## Nb13Rh3 in Amm2, neutral Rh-on-Nb antisite (site 1 of 7), 32-atom cell, Nb-rich
MACE-MPA-0 (machine-learned potential) results
formation energy: 0.55 eV

## orthorhombic Pd14CuBi in #38, neutral Cu-on-Pd antisite (site 1 of 7), 32-atom cell, from the pure elements
HSE06 hybrid DFT results
remark: doubtful: it includes the strain energy of another functional's geometry
formation energy: -0.45 eV

## trigonal Fe2Co3Ge in #164, neutral Co-on-Fe antisite, 36-atom cell, from the pure elements
SevenNet-l3i5 (machine-learned potential) results
formation energy: 0.51 eV

## glaserite-type K1.5Na0.5MoO4 in #164, neutral O-site vacancy (2-fold site), 42-atom cell, from the pure elements
HSE06 hybrid DFT results
formation energy: 4.59 eV

## monoclinic ordered Cd0.25Zn0.75S0.5Se0.5 in #6, neutral S-on-Cd antisite, 32-atom cell, from the pure elements
HSE06 hybrid DFT results
formation energy: 3.83 eV

## Bi2Sb2SeTe5 in C2/m, neutral Bi vacancy, 30-atom cell, from the pure elements
SOGGA11 results
remark: doubtful: it includes the strain energy of another functional's geometry
formation energy: 2.88 eV

## triclinic ordered MoS0.25Te1.75 in #1, neutral Te-site vacancy (site 7 of 7), 24-atom cell, from the pure elements
HSE06 hybrid DFT results
remark: doubtful: it includes the strain energy of another functional's geometry
formation energy: 2.83 eV

## TaW2MoSe8 in P-6m2, neutral Mo-on-Se antisite (site 2 of 4), 36-atom cell, from the pure elements
r2SCAN+rVV10 results
formation energy: 5.16 eV

## orthorhombic Cs2Mn3Te4 in #72, neutral Te-site vacancy, 36-atom cell, from the pure elements
DFT (PBEsol) results
remark: not the ground state; doubtful: it relaxed to a cell whose proportions differ from the given one's by over 8%
formation energy: 2.79 eV

## cubic ZnCr2Te4 in #227, neutral Zn interstitial, 28-atom cell, from the pure elements
r2SCAN+rVV10 results
remark: doubtful: it includes the strain energy of another functional's geometry
formation energy: 1.11 eV

## V3GaC2 in P63/mmc, neutral V vacancy (6-fold site), 48-atom cell, from the pure elements
PET-MAD-S 1.6 (machine-learned potential) results
formation energy: 4.65 eV

## tetragonal CsKPdH2 in #107, neutral K-on-Cs antisite, 25-atom cell, from the pure elements
MS-PBEl results
formation energy: -0.05 eV

## rhombohedral Ba2NiCu in #160, neutral Cu-on-Ni antisite, 28-atom cell, from the pure elements
SevenNet-l3i5 (machine-learned potential) results
formation energy: -0.02 eV

## triclinic ordered MgSi0.5Ge0.5O3 in #1, neutral Mg-site vacancy (6-fold site), 30-atom cell, from the pure elements
DFT (PBEsol) results
formation energy: 5.28 eV

## MgSnSi2O6, neutral Mg-on-Si antisite in a sheet, 30-atom cell, from the pure elements
SCAN+rVV10 results
remark: doubtful: it includes the strain energy of another functional's geometry
formation energy: 5.18 eV

## tetragonal La2Au3AgAl4 in #115, neutral Au-on-Al antisite (site 2 of 3), 30-atom cell, from the pure elements
r2SCAN meta-GGA results
formation energy: 0.88 eV